First-principles data

compound	functional	remark	result
SiI₂OH(ads) on Si-terminated WSi₂(112), tetragonal phase	r2SCAN+rVV10//rev-vdW-DF2	the same calculation in rev-vdW-DF2 missed its lab check; some starts fell apart, so it may be short-lived	E_f (vs. H₂O(g), SiH₄(g), HI(g), H₂(g)) -3.90 eV
Al(CH₃)₂ClF on Al/Rh-terminated RhAl(110)	rev-vdW-DF2	this method missed its lab check	reaction energy of formation from solid aluminum and the gases CH₄, HCl, HF and H₂ -2.69 eV